First-principles data

Q: What does TM give for the (110) surface of Nb₂FePd in P4/mmm, #123 (film 7.9 angstroms in thickness)?
A: The density of states within about 0.2 eV of the Fermi energy is 0.877 states/eV per atom.